DFT results

DFT-PBEsol predicts that Sn₂Ti₄CP (space group P-6m2, #187) (2 + 2 superlattice) has an electronic density of states near the Fermi level (within about 0.4 eV) of 0.581 states/eV per atom.

DFT-r2SCAN predicts that Cu₂GeS₃ (copper germanium sulfide) (space group Imm2, #44) has an electronic density of states near the Fermi level (within about 0.4 eV) of 0.108 states/eV per atom.

r2SCAN+SOC gives InNb (space group R-3m, #166) an electronic density of states near the Fermi level (within about 0.4 eV) of 0.669 states/eV per atom.

r2SCAN+rVV10 gives Ti₂LiNaS₄ (space group P2₁/m, #11) (2 + 2 superlattice) an electronic density of states near the Fermi level (within about 0.4 eV) of 0.477 states/eV per atom.

DFT-PBEsol predicts that Zr2Mn2Co2SnPb (space group Pmn21) (2 + 2 superlattice) has an electronic density of states near the Fermi level (within about 0.4 eV) of 1.086 states/eV per atom, an electron spin polarization in an energy window around E_F of -17.46 % and a max. atomic spin moment m_s of 2.543 Bohr magnetons.

DFT-PBEsol predicts that ZnSc₃N (space group Pm-3m, #221) has an electronic density of states near the Fermi level (within about 0.4 eV) of 0.892 states/eV per atom, a G_VRH of 81.95 GPa, a Hill Young's modulus E_H of 198.2 GPa, a second-order elastic constant C11 of 221.2 GPa, a second-order elastic constant C12 of 59.67 GPa and a second-order elastic constant C44 of 82.74 GPa.

DFT-r2SCAN gives Rh₃Pt₃Zr₄Hf₂ (space group Pmmm, #47) (1 + 1 superlattice) an electronic density of states near the Fermi level (within about 0.4 eV) of 0.463 states/eV per atom.

DFT-PBEsol gives TiWSi2O8 (space group Pmm2) (2 + 2 superlattice) an electronic density of states near the Fermi level (within about 0.4 eV) of 0.326 states/eV per atom, an electron spin polarization in an energy window around E_F of 19.87 % and a max. atomic spin moment m_s of 0.306 Bohr magnetons.